Computed values

gaseous Co(iPr-amd)2, iPr-amd: N,N'-diisopropylacetamidinate by PBE0-D3(BJ) → energy of the doublet relative to the quartet 60.8 kJ/mol